* isolated F⁰–Mg⁰ atom pair, lowest electronic state found, relative to the separate atoms: scalar-relativistic CCSD(T) (remark: not checked against measurements) interaction energy (0.9 Å apart) 46.43 eV, interaction energy (1 Å apart) 26.46 eV, interaction energy (1.1 Å apart) 13.35 eV, interaction energy (1.2 Å apart) 5.408 eV, interaction energy (1.3 Å apart) 0.718 eV, interaction energy (1.4 Å apart) -1.976 eV
* Si-I, substitutional palladium (Pd_{Si}), charge -1, spin 1/2, about C1 symmetry, nucleus: Si with 4 Si at 2.35 to 2.36 Å, 6.0 Å from the atom with the most spin: r2SCAN on HSE06 geometries (remark: not the lowest state that a search found; the ground state is unsure) net spin on the atom (in its Voronoi cell) 0.033 electrons
* gas-phase dissociation AlMe2(SH) → AlMe(SH) + CH3: B2GP-PLYP-D3(BJ)//ωB97X-D3(BJ) (remark: not checked against measurements) bond dissociation energy at 0 K 3.43 eV
* HCHO_ads on molybdenum (110): optB88-vdW//rev-vdW-DF2 (remark: the same calculation in rev-vdW-DF2 missed its lab check on binding energies) harmonic free energy of adsorption at 10 Pa (200 °C) -1.06 eV, harmonic free energy of adsorption at 10 Pa (300 °C) -0.80 eV, harmonic free energy of adsorption at 10 Pa (400 °C) -0.54 eV
* baddeleyite-type HfO2, substitutional gold impurity at the hafnium site (Au_{Hf}), net spin 0 μB at charge -3 and 1 μB at charge -4: HSE06 (remark: it has rearranged away from the named sites; one charge is never the lowest (negative U); such energies were too low in their lab check) vertical photoionization energy (electron release from charge -4) 2.18 eV
* gaseous Ga(O)H, name: hydridooxogallium: ωB97M-V without VV10//ωB97X-D3(BJ) (remark: not checked against measurements) mean static electronic polarizability 4.77 Å³
* a-SiO2 functionalized with OH at 4.1 groups/nm², Al atom (bonded to 4 O of the surface) of the adsorbed product of the step O-H* + (O)2AlCl* → (O)3Al* + HCl (earlier: AlCl3 monomer binds at O-H and loses Cl as HCl, then the grafted group loses Cl as HCl to another O-H), coverage 0.69 per nm²: PBEsol ΔSCF on r2SCAN+rVV10 geometries (remark: its lab check passed, but had no case like this; one small patch, and a learned potential made the glass; the surface is metastable, as it has a lower form; its calibration, in a metal, may not carry over; the product may have lower forms) core-level Al 2p3/2 binding energy (from the vacuum level of the adsorbate-free surface, calibrated to one measured line) 80.95 eV
* BCl2 adsorbed on Ru(0001) precovered with 23.6 B per nm², 1.02 nm² cell: optB88-vdW//rev-vdW-DF2 (remark: the same calculation in rev-vdW-DF2 missed its lab check on clean surfaces; the layer has a lower arrangement that the search missed; the search may have missed a lower arrangement of the layer) formation energy (against HCl(g), BH3(g) and H2(g)) -3.04 eV